When HgNbS2 (P-6m2) is calculated with DFT-PBE, the mass per unit volume is 6.47 g cm⁻³, the E_compound − E_competing phases is -14 meV per atom, the E_coh per atom is 4.13 eV atom⁻¹ and the DOS at EF is 0.60 per eV per atom. We ran DFT-r2SCAN on PtRa (P6_3/mmc, hexagonal) and found that its mass per unit volume is 10.76 g cm⁻³, its E_compound − E_competing phases is -43 meV per atom, its E_coh per atom is 4.32 eV atom⁻¹ and its DOS at EF is 0.21 per eV per atom. We ran r²SCAN+rVV10 on CoTh (Cmcm, orthorhombic) and found that its mass per unit volume is 12.02 g cm⁻³, its E_compound − E_competing phases is -57 meV per atom, its E_coh per atom is 5.88 eV atom⁻¹ and its DOS at EF is 0.63 per eV per atom. We ran DFT-r2SCAN on Ti3Nb2Ga2C4 (R-3m) (no spin) and found that its mass per unit volume is 6.19 g cm⁻³, its E_coh per atom is 6.49 eV atom⁻¹ and its DOS at EF is 0.282 per eV per atom.